Calculated properties

r2SCAN run on trigonal sodium thallium rhenium fluoride (NaTlReF6) (P-31c, No. 163) finished: volume = 18.4 Å³/atom
r2SCAN run on hexagonal V4C2SbAs (P-6m2, No. 187) finished: mean Bader basin volume (V) = 9.1 Å³, mean Bader basin volume (C) = 11.6 Å³, mean Bader basin volume (Sb) = 23.3 Å³, mean Bader basin volume (As) = 18.7 Å³
r2SCAN run on tetragonal Pd-Cu-Au compound Pd15Cu4Au (P4/mmm, No. 123) finished: interband ε2 (0.5 eV) = 67, interband ε2 (0.75 eV) = 43, interband ε2 (1 eV) = 34, interband ε2 (1.25 eV) = 27, interband ε2 (1.5 eV) = 24, interband ε2 (2 eV) = 18
r2SCAN run on Y2Ni3Sn5 (Cmc21) finished: plasma frequency = 2.19 eV, rms Fermi velocity = 3.05 ×10⁵ m/s, resistivity times mean free path = 36.4 ×10⁻¹⁶ Ω m², lowest plasma frequency = 1.69 eV, highest plasma frequency = 2.49 eV, resistivity times mean free path along best axis = 30.5 ×10⁻¹⁶ Ω m²
r2SCAN run on YNiRhGe2 (P4/nmm) finished: mean Bader charge (Y) = 1.77 e, mean Bader charge (Ni) = -0.64 e, mean Bader charge (Rh) = -0.70 e, mean Bader charge (Ge) = -0.21 e
r2SCAN+rVV10 run on Tl2CuCl2F2 (Cmce) finished: mean electron mass = 11.00 m_e
r2SCAN run on cubic Ti-Ni compound TiNi7 (Fm-3m, No. 225) finished: mean Bader basin volume (Ti) = 8.8 Å³, mean Bader basin volume (Ni) = 11.3 Å³
r2SCAN+SOC run on orthorhombic barium zinc phosphide (Ba2ZnP2) (Ibam, No. 72) finished: valence spin splitting = 0.00 meV, valence spin splitting coefficient α = 0.00 eV Å, conduction spin splitting = 0.00 meV, conduction spin splitting coefficient α = 0.00 eV Å
r2SCAN run on BaSrAuSi3 (Fmmm) finished: quadrupole coupling size (Sr) = 11.8 MHz, highest NQR line (Sr) = 1.96 MHz
r2SCAN+rVV10 shifted to the HSE06 gap run on cubic Ba4SiAs4 (P-43n, No. 218) finished: refractive index at long wavelengths = 2.91, electronic permittivity = 8.45, refractive index at 589 nm = 3.56, onset of direct absorption at 1 per μm = 1.64 eV, theoretical onset above band gap = 0.04 eV, onset of direct absorption at 10 per μm = 1.95 eV
r2SCAN run on SrPd2SnSb (P4/nmm) finished: resistivity times mean free path along worst axis = 17.7 ×10⁻¹⁶ Ω m²
r2SCAN+rVV10 run on K2NpGeSe4 (P2/m) finished: nearest neighbours (Np–Se) = 2.79 Å, nearest neighbours (Ge–Se) = 2.85 Å, nearest neighbours (K–Se) = 3.25 Å
r2SCAN run on shandite-type Co3InSnS2 finished: nearest neighbours (Co–S) = 2.13 Å, nearest neighbours (Co–In) = 2.67 Å, nearest neighbours (Co–Sn) = 2.68 Å
r2SCAN run on tetragonal hafnium iron silicide (Hf4FeSi) (P4/mcc, No. 124) finished: field gradient Vzz (Si) = 4.38 ×10²¹ V/m², field gradient's asymmetry (Si) = 0.00
r2SCAN+rVV10 run on orthorhombic Ca3SbP (Pmma, No. 51) finished: reflectance (450 nm) = 38 %, reflectance (550 nm) = 37 %, reflectance (633 nm) = 33 %, reflectance (650 nm) = 33 %
r2SCAN run on La3Pt4Zn4 (Immm) finished: colour CIELAB (L*) = 77, colour CIELAB (a*) = 2, colour CIELAB (b*) = 8, colour CIELAB (C*) = 8
r2SCAN run on BaAu2Ga (Pnma) finished: electrons per atom (filled shells, Ga 4p) = 2.7, band centre from the Fermi level (filled shells, Ga 4p) = -2.83 eV
r2SCAN run on TiNi6In (P4/mmm) finished: absorption of a small sphere in water (400 to 700 nm) = 13 μm²/μm³, absorption of a small sphere in water (700 to 1350 nm) = 2.5 μm²/μm³
HSE06 run on tetragonal Ba2CuO2F2 (I4/mmm, No. 139) finished: sizes of the largest moments within atomic spheres (Cu) = 0.64 μB
r2SCAN+U shifted to the HSE06 gap run on monoclinic magnesium chromium niobium oxide (Mg2CrNb2O8) (C2/c, No. 15) finished: refractive index at long wavelengths = 2.27, electronic permittivity = 5.17, refractive index at 589 nm = 2.93, birefringence at long wavelengths = 0.093, birefringence at 589 nm = 1.168, onset of direct absorption at 1 per μm = 1.81 eV
r2SCAN+rVV10 run on monoclinic yttrium scandium indium telluride (Y2ScIn3Te6) (C2/m, No. 12) finished: elastic constant (C44) = 31.0 GPa, elastic constant (C55) = 30.8 GPa, elastic constant (C66) = 23.6 GPa, elastic constant (C15) = -13.1 GPa, elastic constant (C25) = 13.2 GPa, elastic constant (C35) = 0.0 GPa
r2SCAN run on orthorhombic Pr3SbO7 (Cmcm, No. 63) finished: electron density of states mass = 0.55 m_e, effective density of conduction states at 300 K = 1e+19 per cm³, distance to the next conduction band = 1.06 eV, hole mass = 1.9 m_e, hole density of states mass = 2.4 m_e, effective density of valence states at 300 K = 9.5e+19 per cm³
r2SCAN run on Cr5Fe (Cmmm) finished: permittivity at 633 nm (ε1) = 20, permittivity at 633 nm (ε2) = 33
r2SCAN+rVV10 run on RbSb2Br7 (P-1) finished: nearest neighbours (Sb–Br) = 2.55 Å, nearest neighbours (Rb–Br) = 3.54 Å